Calculated properties

crystal	symmetry	case	method	lowest optical-branch frequency at the BZ center (negative for an imaginary mode) [cm^-1]
S1 Se3 Te1 Zn5	Cm	under biaxial strain of +2% in the (001) plane, other dimensions fixed	PBEsol	50.42
Pb2 S1 Se3 Zn2	R3m	in the unit cell of Hg$_{2}$Zn$_{2}$SSe$_{3}$	MACE-MPA-0 (machine-learned potential)	-42.47